Al₂Lu in Fd3̄m, No. 227, Al interstitial (Alᵢ), interstitial void site, not a split interstitial, lowest-energy configuration found
functional: RPBE + dilute-defect thermodynamics with r²SCAN vibrations
remark: not checked against measurements
base-10 logarithm of the equilibrium number of defects per lattice site at 400 °C in the stoichiometric compound: -25.3
log10 of the equilibrium defect site fraction (per lattice site) at 400 °C, 0.2 at.% Al excess: -23.0
log10 of the equilibrium defect site fraction (per lattice site) at 400 °C, 0.2 at.% Lu excess: -27.7

amorphous Al₂O₃ with 7.2 OH per 100 Å² of surface, H2 adsorbed on a full inhibitor layer of CF3COOH (bound by CF3COOH + OH* → C2O2F3* + H2O; 3.6 per nm²), 1.11 nm² of surface per supercell
functional: r²SCAN+rVV10
remark: one patch of a glass that a learned potential made; the slab has a lower form
closest H···Al contact, H of the molecule to Al of the surface: 2.47 Å
adsorbate net charge from Bader analysis: 0.01 e

copper in Fm3̄m, No. 225, unsupported (110) film with a thickness of 0.88 nm, made, 7 monolayers, 300 K, transport along [11̄0]
functional: r²SCAN
remark: not checked against measurements
ballistic-limit G/W (chemical potential shift Δμ = -0.2 eV): 13.5 G₀/nm
ballistic-limit G/W (chemical potential shift Δμ = -0.1 eV): 13.0 G₀/nm
ballistic-limit G/W (chemical potential shift Δμ = +0.1 eV): 13.8 G₀/nm
ballistic-limit G/W (chemical potential shift Δμ = +0.2 eV): 13.9 G₀/nm

aqueous cleavage of the Si-N bond of Si(NH2)2F-NHSiH3 (a cluster model of silicon nitride) by H2O2 (keeping its O-O bond), 3 additional explicit H₂O, etchant at 1 mol L⁻¹, associative reaction path
functional: PBE0-D3(BJ)/SMD//B3LYP-D4
remark: this method missed its lab check; in ωB97M-V/SMD it lies below a neighboring minimum, so is no barrier from that side
free energy of the third transition state (2 hydrogen transfers) relative to the isolated reactants at 25 °C: 32.9 kJ mol⁻¹
Gibbs free energy change at 25 °C from the separated reactants to transition state 4 (H-transfer step): -19.4 kJ mol⁻¹
Gibbs energy of the sixth transition state relative to the separated reactants (H transfer, 25 °C): -15.8 kJ/mol

H₂S adsorbed on H-terminated Ge(110), with one H on each top Ge atom, 0.74 intact molecules per nm²
functional: r²SCAN+rVV10
surface deformation energy: 0.00 eV
deformation energy of the adsorbate: 0.00 eV
interaction energy of the deformed adsorbate and surface: -0.15 eV
change in nonlocal dispersion energy on adsorption: -0.09 eV
change in vibrational zero-point energy (ZPE) due to adsorption: 0.03 eV
maximum adsorbate vibrational wavenumber (harmonic approximation): 2699 cm^-1

bare NiAl(110), I atom (bonded to 2 Ni and Al of the surface; one of 3 alike) of reacted SiI4 (split into Si (on Al and Ni) and 4 × I (on Al and Ni)), coverage 1.08 per nm²
functional: r²SCAN+rVV10
remark: other products may be lower
I–Ni bond length to the surface: 2.66 Å
I–Al bond length to the surface: 2.81 Å
height h above the top non-H atom of the adsorbate-free slab: 2.1 Å

a single W adatom on Ru(0001) with Mn in a quarter of its top layer
functional: GGA-PBEsol
remark: the same calculation in r2SCAN+rVV10 missed its lab check on metal adatoms; the added element's arrangement is assumed
adsorption energy relative to the free atom (negative = bound): -7.803 eV

gaseous GaEt2Cl, name: chlorodiethylgallium
functional: PBE0-D3(BJ)//ωB97X-D3(BJ)
vertical ionisation energy (VIE): 9.14 eV

clean Si(001)-(2×1) modelled with a four-dimer supercell, reaction SiH2Cl2(g) → SiHCl2* + H* (dissociative adsorption) at the two atoms of one dimer (bare Si and bare Si), slab model with a 1.18 nm² lateral cell
functional: transition-state theory on RPBE//r²SCAN+rVV10
remark: r2SCAN+rVV10 missed its lab check on barriers; a barrierless path may exist
log rate (base 10, s⁻¹ per free site) with the gas at 1 Torr as the initial state, at 400 °C: -2.9
log rate (base 10, s⁻¹ per free site) with the gas at 1 Torr as the initial state, at 600 °C: -1.8
log rate (base 10, s⁻¹ per free site) with the gas at 1 Torr as the initial state, at 800 °C: -1.1
log rate (base 10, s⁻¹ per free site) with the gas at 1 Torr as the initial state, at 1000 °C: -0.6

hafnium silicate in I4₁/amd, No. 141, substitutional Cu impurity at the Hf site (Cu(Hf)), minimum-energy configuration at every charge state
functional: DD-r²SCAN
remark: not checked against measurements
relaxation volume for q = -2, EF at the VBM: 0.7 Å^3
relaxation volume (charge state -2, electron reservoir at the CBM): -7.1 Å^3

amorphous mixed oxide of indium, gallium and zinc in the atomic proportions 10:1:1, In atom (bonded to 5 O; 3.89 Å from the defect) at an O vacancy (charge +2; the missing O was bonded to 3 In and 1 Zn; nearest metals Zn at 2.1 Å, In at 2.2 Å, In at 2.3 Å, In at 2.3 Å and Ga at 3.4 Å)
functional: r²SCAN
remark: such values missed their lab check, which had only other elements; a learned potential made the glass
QCC C_Q for In-115: -315 MHz
EFG tensor asymmetry: 0.63

c-C(CH₂)CHCHCHCH on Al₃Sc(111) with mixed Al/Sc termination
functional: RPBE//rev-vdW-DF2
remark: the same calculation in rev-vdW-DF2 missed its lab check on binding energies
harmonic Gibbs free energy of adsorption at 10 Pa and 200 °C: 0.17 eV
harmonic Gibbs free energy of adsorption at 10 Pa and 300 °C: 0.45 eV
harmonic Gibbs free energy of adsorption at 10 Pa and 400 °C: 0.73 eV

the gas-phase dissociation GeMe2(OMe)⁻ → GeMe(OMe)⁻ + CH3
functional: ωB97M-V//ωB97X-D3(BJ)
remark: not checked against measurements
dissociation energy at 0 K: 2.72 eV

the gas-phase dissociative ionization e⁻ + HfCp2(OH)2 → HfCp2(OH) + OH⁺ + 2 e⁻
functional: r²SCAN-D4//ωB97X-D3(BJ)
remark: not checked against measurements
thermodynamic energy threshold E_thr at 0 K: 17.72 eV

sinoite (disilicon dinitride oxide), substitutional C impurity at the N site (C(N)), charge +1, atom: C with 3 Si at 1.83 to 1.84 Å, part of the defect
functional: r²SCAN
C Bader charge q (ground state): -1.86 e

antipolar orthorhombic (Pbca) HfO2 with Gd on 12.5% of the cation sites, Ge on 6.25% of the cation sites and compensating vacancies on 3.12% of the O sites, stress-free, one quasi-random Hf26Gd4Ge2O62 cell
functional: HSE06 on r²SCAN+rVV10 geometries
remark: not checked against measurements; a more distorted form of the stress-free antipolar phase is lower; 4f levels left out
calculated bandgap energy (counting any defect levels): 5.31 eV

rhodium aluminide in Pm3̄m, No. 221, glide on (110) with slip vector 1/2[11̄1], in-plane biaxial strain of +2% (positive = tensile)
functional: LDA on r²SCAN geometries
remark: not checked against measurements; the energy rises all the way to the end
unstable stacking-fault energy, relaxed only along the normal: 1461 mJ/m²

fifth transition state in the aqueous cleavage of the Si-N bond of Si(NH2)2(OH)-N(SiH3)2 (a cluster model of silicon nitride) by HF, 3 further explicit waters, etchant at 1 mol/L, associative path; at this point: H transfer
functional: B3LYP-D4/C-PCM
r(Si–N_leaving): 2.031 Å
absolute value of the imaginary frequency: 1010 cm^-1

additional Ca atom in organosilicate glass (SiCOH) containing one CH3 group for every three Si, q = +2, EF = Eg/2 above the VBM, average of the lowest-energy sites of all cells
functional: r²SCAN+rVV10 on r²SCAN geometries
remark: not checked against measurements; the glass is a bond-switching model
insertion energy relative to bulk Ca: -1.58 eV
solution energy relative to a free calcium atom: -3.82 eV

the reaction Mo(N(CH3)2)* → Mo* + N(CH3)2* on Mo(110)
functional: r²SCAN+rVV10//rev-vdW-DF2
remark: this method puts whole depositions too far uphill
ΔE_rxn (species adsorbed separately): -0.15 eV

oxygen vacancy near the Al₂O₃/Si(001) interface, 3.8 Å into the amorphous Al2O3 from interface 2, the lower (001) face of Si against Al2O3, at a site bonded to 3 Al, Fermi level at the VBM of Si, against O2 molecules
functional: HISS
remark: one site in one model; includes a wider rearrangement of the stack; not checked against measurements
formation energy, charge state 0: 6.33 eV

rutile magnesium fluoride in P4₂/mnm, No. 136, Si at an interstitial site (Siᵢ)
functional: G0W0 from r²SCAN + r²SCAN relaxation energies
remark: a lower state may be missing; the host's gap may be too narrow; not converged with the cell's size; not checked against measurements
trap level Et − Ev (0/+1): 8.85 eV
trap level Et − Ev (−1/0): 10.23 eV
trap level Et − Ev (−2/−1): 10.97 eV

*Al(Me-amd)I → *AlI + *Me-amd on CoAl(110) (Al/Co termination), Me-amd: N,N'-dimethylacetamidinate
functional: harmonic transition-state theory on rev-vdW-DF2
remark: this method missed its lab check on barriers; the barrier may be far too high, as the path may not begin at the reactant's lowest pose
log10 of the reverse rate constant in s⁻¹ at 300 °C, per site at unit coverages: 9.9

4H-silicon carbide, substitutional F impurity at the C site (F(C)), 4H polytype, charge 0, spin 1/2, on the quasi-cubic site of C, about Cs symmetry, nucleus: Si with 4 C at 1.87 to 1.89 Å, 3.33 Å from the atom with the most spin
functional: PBEsol on HSE06 geometries
remark: the isotropic part lacks core polarization
isotropic part of the ²⁹Si hyperfine tensor: -36.9 MHz
anisotropic ²⁹Si hyperfine constant b (A∥ = a + 2b): -3.38 MHz